Compound & Space group & System & Theory & Remark & Result & lab value \\
\hline
Co$_{2}$PtAl$_{4}$ & R3m & R3m ordering, 50% unlike pairs & BEEF-vdW & - & density of states N(E) averaged over approximately E$_{F}$ ± 0.4 eV 0.462 states/eV per atom & - \\
CuPbF6 & P3 & - & r2SCAN & - & density of states N(E) averaged over approximately E$_{F}$ ± 0.4 eV 0.235 states/eV per atom; spin polarisation near the Fermi level -66.09 %; maximum local spin moment 0.979 Bohr magnetons; relative energy vs. R$\bar{3}$ ordering 20.03 meV per atom & - \\
CdV$_{2}$O$_{4}$ & Cmcm & - & PBEsol & not the ground state & density of states N(E) averaged over approximately E$_{F}$ ± 0.4 eV 0.487 states/eV per atom; shear modulus (VRH average) 87.00 GPa; Young's modulus (Voigt–Reuss–Hill average) 230.7 GPa; Hill-averaged Poisson ratio 0.326; speed of sound (longitudinal, polycrystalline) 7.118 km/s; shear sound speed (polycrystalline) 3.618 km/s & - \\
Pd2BiTe3 & P-3m1 & - & TPSS & - & density of states N(E) averaged over approximately E$_{F}$ ± 0.4 eV 0.502 states/eV per atom & - \\
Sn$_{2}$WMoSe$_{8}$ & P3m1 & lattice parameters set to Sn$_{2}$WMoS$_{8}$ values & LDA & - & density of states N(E) averaged over approximately E$_{F}$ ± 0.4 eV 0.299 states/eV per atom & - \\
Nb$_{2}$VMn$_{3}$ & P6$_{3}$/mmc & parallel (FM) spin order & PBEsol & - & density of states N(E) averaged over approximately E$_{F}$ ± 0.4 eV 1.438 states/eV per atom; spin polarisation near the Fermi level 5.17 % & - \\
InCr$_{4}$NiSe$_{8}$ & F$\bar{4}$3m & +1.5% uniaxial strain parallel to [001] & PBEsol & doubtful & density of states N(E) averaged over approximately E$_{F}$ ± 0.4 eV 0.412 states/eV per atom; spin polarisation near the Fermi level 68.18 %; maximum local spin moment 2.845 Bohr magnetons; E(ε) − E(0) 0.917 meV per atom; uniaxial stress (+ tensile, − compressive) 0.980 GPa & - \\
La$_{12}$PdAuIn$_{4}$ & P$\bar{6}$2m & - & r2SCAN+SOC & - & density of states N(E) averaged over approximately E$_{F}$ ± 0.4 eV 1.169 states/eV per atom & - \\
NiNbGe$_{2}$ & P4/nmm & spin polarization neglected & OFR2 & doubtful: the average over energy may be far from the value at the Fermi level itself, and can even change the other way & density of states N(E) averaged over approximately E$_{F}$ ± 0.4 eV 0.612 states/eV per atom & - \\
CaMg$_{5}$InGa & C2/c & - & HSE06 & - & density of states N(E) averaged over approximately E$_{F}$ ± 0.4 eV 0.292 states/eV per atom & - \\
AuSn2 & Pbca & - & PBEsol & - & density of states N(E) averaged over approximately E$_{F}$ ± 0.4 eV 0.352 states/eV per atom & - \\
Mn$_{4}$Fe$_{8}$NiPd & C2 & - & r2SCAN & doubtful: the result may owe much to the strain of another method's geometry & density of states N(E) averaged over approximately E$_{F}$ ± 0.4 eV 0.766 states/eV per atom; spin polarisation near the Fermi level -31.00 %; maximum local spin moment 3.356 Bohr magnetons & - \\
NpPd3 & P63/mmc & - & LDA & - & density of states N(E) averaged over approximately E$_{F}$ ± 0.4 eV 2.026 states/eV per atom; spin polarisation near the Fermi level 93.66 %; maximum local spin moment 3.074 Bohr magnetons & NpPd3 (cubic, Pm-3m): ordered moment = 2 μB (for Np, sublattice magnetization, constant up to 45 K) \\
Sn3Si3C4Ge2 & Cm & -1.6% biaxial strain in the (001) plane & LAK & - & density of states N(E) averaged over approximately E$_{F}$ ± 0.4 eV 0.112 states/eV per atom & - \\
CoNiAu$_{2}$Sn$_{8}$ & Cmmm & - & PBEsol & - & density of states N(E) averaged over approximately E$_{F}$ ± 0.4 eV 0.479 states/eV per atom; relative energy vs. I4/mmm ordering -1.137 meV per atom & - \\
CaCdCu4O6 & Pmm2 & - & rMS-RPBEl & - & density of states N(E) averaged over approximately E$_{F}$ ± 0.4 eV 0.284 states/eV per atom & - \\